stibnite Sb2S3 (Pnma), sheet, 1 layer
functional: HSE06@PBE
EA: 3.85 eV

Cs2NaTiF6(110) surface (Fm-3m, cubic), 9.3 Å thick layer
functional: HISS
remark: doubtful: this k-mesh is coarse for a metal
EA: 1.33 eV

Ag2CdSiS2Se2(110) surface (Fmm2, orthorhombic), 14.1 Å thick layer
functional: PBEsol+D3
EA: 5.15 eV

NaMg2InSe4(100) surface (I-42m, tetragonal), 15.6 Å thick layer
functional: r2SCAN
EA: 4.09 eV

Mg2HgS3(010) surface (Fdd2, orthorhombic), 6.1 Å thick layer
functional: r2SCAN
EA: 3.60 eV

FrNa2P(100) surface (Pmmn, orthorhombic), 9.9 Å thick layer
functional: SCAN+rVV10
EA: 2.47 eV

BiVO4(100) surface (C2, monoclinic), 12.6 Å thick layer
functional: TASK
EA: 4.47 eV

hexagonal CdTe(10-10) surface, 7.9 Å thick layer
functional: r2SCAN
EA: 3.76 eV
measured: CdTe (F-43m): electron affinity = 4.28 eV (p-type)

Ca2AlBiO6 (P21/c), (010) surface, 8.4 Å film
functional: LDA
EA: 5.57 eV

Cs2Ni3S4(110) surface (Fmmm, orthorhombic), 10.1 Å thick layer
functional: r2SCAN
EA: 3.50 eV

PbSnTe2 (Amm2), sheet, 1 layer
functional: HSE06@PBE
remark: doubtful
EA: 3.05 eV

WO2Cl2 (Cc, monoclinic), ultrathin sheet, 2 layers thick
functional: LDA
EA: 5.92 eV

Rb2NiH4(100) surface (I4/mmm, tetragonal), 14.6 Å thick layer
functional: PBEsol
EA: 2.12 eV

Mg2Al2S2Se3 (P-3m1, trigonal), ultrathin sheet, 1-layer
functional: HSE06+D3
EA: 2.80 eV

TiSn2Pt2Se10, ultrathin sheet
functional: optB88-vdW
EA: 5.52 eV

Cu2SiTe3 (Imm2), (100) surface, 4.2 Å film
functional: r2SCAN+SOC
EA: 3.86 eV

ZnGaAsS(11-20) surface (R3m, rhombohedral), 17.6 Å thick layer
functional: PBEsol
EA: 3.89 eV

Al3PAs2(100) surface (C2, monoclinic), 5.9 Å thick layer
functional: r2SCAN
EA: 4.98 eV

Sn3Ge2Si(100) surface (I-4m2, tetragonal), 4.3 Å film with H-terminated surfaces
functional: HSEsol
EA: 3.02 eV

ordered PtS0.5Se1.5 (P21/m, monoclinic), ultrathin sheet, 2 layers thick
functional: rVV10
EA: 4.90 eV

AgBSe2, film, in (110) orientation,, thickness t ≈ 8 Å (ordered-cell indices)
functional: r2SCAN
EA: 3.72 eV

BeZn2STe2(10-10) surface (P63mc, hexagonal), 6.9 Å thick layer
functional: SOGGA
EA: 3.46 eV

CaAg2SnS4 (I-42m), (100) surface, 15.3 Å film
functional: optB88-vdW
EA: 4.60 eV

SnSi8C(010) surface (Cm, monoclinic), 3.7 Å thick layer
functional: PBEsol
EA: 4.41 eV

Rb2MnHgCl6(100) surface (Fm-3m, cubic), 10.8 Å thick layer
functional: r2SCAN+rVV10
remark: not the ground state
EA: 4.92 eV

CsHgBrI2(010) surface (P21/m, monoclinic), 6.7 Å thick layer
functional: HSE06
EA: 3.21 eV

KMnCl3(100) surface (P4/mbm, tetragonal), 3.4 Å thick layer
functional: BLYP
remark: not the ground state
EA: 3.62 eV

KCuO2, film, in (100) orientation,, roughly 9 Å in thickness, outermost K sites occupied by Cs
functional: PBEsol
EA: 2.74 eV

Rb2ZrCl2I4(001) surface (C2/m, monoclinic), 19.2 Å thick layer
functional: PBEsol
EA: 3.62 eV

BiInO3(001) surface (Pnma, orthorhombic), 5.6 Å thick layer
functional: HSE06
EA: 2.54 eV

ordered Mg0.2Cd0.4Hg0.4Te(11-20) surface (R3m, rhombohedral), 9.2 Å thick layer
functional: MS1
EA: 4.00 eV

Fr2TlAlF6 (Fm-3m), (110) surface, 9.6 Å film
functional: r2SCAN
EA: 2.04 eV